Calculated properties

Al₂NiFe (Fm3̄m) (spin polarisation off) was studied in r2SCAN meta-GGA, where its shear modulus G equals 117 GPa and its elastic modulus (E) equals 292 GPa.
IrOsYB₂ (C2/c) was studied in r2SCAN meta-GGA, where its shear modulus G equals 55 GPa and its elastic modulus (E) equals 153 GPa.
Within r2SCAN meta-GGA, PbAgSr (P6̄m2) is found to have a shear modulus G of 25 GPa and an elastic modulus (E) of 62 GPa.
Within r2SCAN meta-GGA, delta-lithium metaaluminate is found to have a shear modulus G of 142.5 GPa and an elastic modulus (E) of 335 GPa.
Within r2SCAN meta-GGA, RhVGe (Pnma) is found to have a shear modulus G of 78 GPa and an elastic modulus (E) of 203 GPa.
Within r2SCAN meta-GGA, Os₂K₃O₇ (I4/mmm) is found to have a shear modulus G of 55 GPa and an elastic modulus (E) of 142 GPa.
InCuRhMg (F4̄3m) was studied in r2SCAN meta-GGA, where its shear modulus G equals 36 GPa and its elastic modulus (E) equals 98 GPa.
IrReO6 (R-3) was studied in r2SCAN meta-GGA, where its shear modulus G equals 94.1 GPa and its elastic modulus (E) equals 190 GPa.